{"compound": "Al₂AsP", "space_group": "I4̄2d, tetragonal", "system": "conduction electrons", "method": "HSE06+SOC", "maximum PF/τ at 300 K [×10¹⁰ W/(m K² s)]": 8.1, "maximum PF/τ at 600 K [×10¹⁰ W/(m K² s)]": 22, "maximum PF/τ at 900 K [×10¹⁰ W/(m K² s)]": 40}
{"compound": "cubic Rb₂KGaF₆", "system": "conduction electrons", "method": "r2SCAN+SOC", "maximum PF/τ at 300 K [×10¹⁰ W/(m K² s)]": 3.0, "maximum PF/τ at 600 K [×10¹⁰ W/(m K² s)]": 8.3, "maximum PF/τ at 900 K [×10¹⁰ W/(m K² s)]": 15}
{"compound": "4H-AlN", "space_group": "P63mc", "system": "electrons", "method": "r2SCAN+SOC", "maximum PF/τ at 300 K [×10¹⁰ W/(m K² s)]": 8.3, "maximum PF/τ at 600 K [×10¹⁰ W/(m K² s)]": 26, "maximum PF/τ at 900 K [×10¹⁰ W/(m K² s)]": 51}
{"compound": "cobalt phosphoselenide", "space_group": "P2₁/c, monoclinic", "system": "conduction electrons", "method": "r2SCAN+SOC", "remark": "The undoped crystal's own electrons and holes change the coefficient by 10 μV/K or more up to 10¹⁸ per cm³ at 300 K, up to 10¹⁹ at 600 K and up to 10²⁰ at 900 K, and the second set's often at heavier doping and lower temperature too. Those values, of which some even have their sign reversed, hang on the gap, and on giving electrons and holes the same relaxation time. r2SCAN usually makes a gap too narrow. HSE06 gives these bands a gap of 0.92 eV", "maximum PF/τ at 300 K [×10¹⁰ W/(m K² s)]": 10, "maximum PF/τ at 600 K [×10¹⁰ W/(m K² s)]": 38, "maximum PF/τ at 900 K [×10¹⁰ W/(m K² s)]": 65}